Computed values

With r²SCAN, we obtain for a neutral nitrogen interstitial defect in shandite-type Pd3S2Tl2 (28-atom cell, chemical potentials of the pure elements) an energy of formation of 2.6 eV.
Calculations on neutral antisite gallium on the phosphorus sublattice (next to 1 Ga and 3 In) in Ga2InP3 (Pmn2_1, #31) (24-atom cell, chemical potentials of the pure elements) with LDA (remark: doubtful: it includes the strain energy of another functional's geometry) yield an energy of formation of 2.0 eV.
Calculations on a neutral nitrogen interstitial defect in Al7Cr (Fm-3m, #225) (supercell of 32 atoms, under aluminum-rich conditions) with MS1 (remark: doubtful: it includes the strain energy of another functional's geometry) yield an energy of formation of -0.5 eV.
Calculations on neutral antisite aluminum on the copper sublattice (next to 8 Al and 4 Pt) in Al3Cu2Pt3 (P4mm, #99) (32-atom cell, chemical potentials of the pure elements) with TM (remark: doubtful: it includes the strain energy of another functional's geometry) yield an energy of formation of -0.6 eV.
Calculations on a neutral sulfur vacancy (site 3 of 5) in Pb5S5SeSn (Pm, #6) (24-atom cell, chemical potentials of the pure elements) with r²SCAN yield an energy of formation of 2.3 eV.
Calculations on a neutral aluminum vacancy (next to 2 Al) in Al4Ca5 (C2/m, #12) (supercell of 36 atoms, under aluminum-rich conditions) with r²SCAN+rVV10 (remark: doubtful: it includes the strain energy of another functional's geometry) yield an energy of formation of 1.0 eV.
With r²SCAN, we obtain for a neutral O vacancy (site 6 of 8) in Al2TaNbO8 (Cm) (36-atom cell, from the pure elements) an energy of formation of 6.7 eV.
Calculations on neutral antisite cobalt on the hafnium sublattice in CoHfRh2 (P4/mmm, #123) (32-atom cell, chemical potentials of the pure elements) with PBEsol (remark: doubtful: it relaxed to a cell whose proportions differ from the given one's by over 8%) yield an energy of formation of 3.0 eV.
Calculations on a neutral palladium vacancy (next to 3 Ag, 3 Cu and 6 Pd) in AgCu2Pd3 (P-3m1, #164) (54-atom cell, chemical potentials of the pure elements) with r²SCAN yield an energy of formation of 1.6 eV.
Calculations on a neutral carbon vacancy (next to 1 C) in C2Y (C2/m, #12) (supercell of 24 atoms, under yttrium-rich conditions) with SevenNet-0 (machine-learned potential) yield an energy of formation of -0.2 eV.
Calculations on a neutral native germanium interstitial in CuGeSr (P4/nmm, #129) (24-atom cell, chemical potentials of the pure elements) with LDA (remark: doubtful: it includes the strain energy of another functional's geometry) yield an energy of formation of 0.8 eV.
Calculations on a neutral Fe vacancy in Nb2FeB2 (P4/mbm) (30-atom cell, from the pure elements) with r²SCAN (remark: doubtful: it includes the strain energy of another functional's geometry) yield an energy of formation of 2.0 eV.
With r²SCAN, we obtain for a neutral Pt vacancy (site 3 of 4) in Pt4Cu2Al9 (P3m1) (45-atom cell, from the pure elements) an energy of formation of 3.4 eV.
With r²SCAN, we obtain for a neutral tin vacancy (site 2 of 4) in ordered Sn0.5Ge0.5Se (Cm, #8) (48-atom cell, chemical potentials of the pure elements) (remark: doubtful: the cells may differ in a second way, such as a distortion that only some of them made, so their differences needn't come from the stated change) an energy of formation of 0.6 eV.
With HSE06, we obtain for a neutral native yttrium interstitial in Ca2PtSrY (P4/mmm, #123) (30-atom cell, chemical potentials of the pure elements) (remark: doubtful: it includes the strain energy of another functional's geometry) an energy of formation of 0.4 eV.
With PBEsol, we obtain for a neutral nickel vacancy in NiRh7 (Fm-3m, #225) (supercell of 32 atoms, under nickel-rich conditions) an energy of formation of 1.9 eV.
Calculations on a neutral arsenic vacancy (site 6 of 7) in Al4As7Ga3 (Cm, #8) (28-atom cell, chemical potentials of the pure elements) with PBEsol+D3(BJ) (remark: doubtful: it includes the strain energy of another functional's geometry) yield an energy of formation of 3.7 eV.
Calculations on a neutral oxygen interstitial defect in LaP2Pt2Sr (P6_3/mmc, #194) (36-atom cell, chemical potentials of the pure elements) with r²SCAN yield an energy of formation of -2.9 eV.
Calculations on a neutral O interstitial in Li2WF6 (P-31m) (27-atom cell, from the pure elements) with r²SCAN+rVV10 (remark: doubtful: it includes the strain energy of another functional's geometry) yield an energy of formation of -3.8 eV.
With PET-OMat-S (machine-learned potential), we obtain for a neutral iodine vacancy in Cl6CsI (R-3m, #166) (32-atom cell, chemical potentials of the pure elements) (remark: doubtful: the cell's symmetry or starting geometry may have kept it from a lower structure) an energy of formation of 5.2 eV.
Calculations on a neutral silicon vacancy (site 3 of 11) in Ge3Si11 (Cm, #8) (supercell of 28 atoms, under silicon-rich conditions) with PBEsol yield an energy of formation of 2.9 eV.
Calculations on a neutral antimony vacancy in Ir2La5Sb (Fmmm, #69) (32-atom cell, chemical potentials of the pure elements) with r²SCAN yield an energy of formation of 3.7 eV.
Calculations on a neutral gold vacancy (next to 3 Au, 3 Ge and 8 Sc) in Au3GeSc4 (R-3m, #166) (32-atom cell, chemical potentials of the pure elements) with BEEF-vdW (remark: doubtful: it includes the strain energy of another functional's geometry) yield an energy of formation of 1.6 eV.
Calculations on a neutral gold vacancy in AuFe2Hf5 (I4/mcm, #140) (32-atom cell, chemical potentials of the pure elements) with HSE06 (remark: doubtful: it includes the strain energy of another functional's geometry) yield an energy of formation of 2.4 eV.